First-principles data

Formula  Space group  Method  Closest Re–O contact distance [Å]  Closest Li–F contact distance [Å]  Closest Re–F contact distance [Å]
LiRe₂O₂F₆  C2, #5  DFT (r2SCAN)  1.85  1.88  1.92